Computed values

[DFT (r2SCAN)] Zr2N2Se (P63/mmc), -1% biaxial strain in the (0001) plane: lowest ω_opt(Γ) (< 0 if imaginary) = 72.13 cm^-1